First-principles data

crystal & symmetry & method & result \\
\hline
RhRu$_{4}$V$_{5}$ & P4/mmm, #123 & r²SCAN & mean Bader atomic volume of vanadium 9.4 Å^3; mean Bader atomic volume of ruthenium 17.7 Å^3; mean Bader atomic volume of rhodium 17.9 Å^3 \\
IrP$_{4}$ & P2$_{1}$/c, #14 & r²SCAN & mean Bader atomic volume of iridium 17.5 Å^3; mean Bader atomic volume of phosphorus 15.2 Å^3 \\
GaZn$_{6}$Ag & Amm2, #38 & r²SCAN & mean Bader atomic volume of silver 17.9 Å^3; mean Bader atomic volume of zinc 14.3 Å^3; mean Bader atomic volume of gallium 16.3 Å^3 \\
PdLa$_{6}$Te$_{5}$ & C2/m, #12 & r2SCAN+rVV10 & mean Bader atomic volume of lanthanum 24.5 Å^3; mean Bader atomic volume of palladium 37.3 Å^3; mean Bader atomic volume of tellurium 42.1 Å^3 \\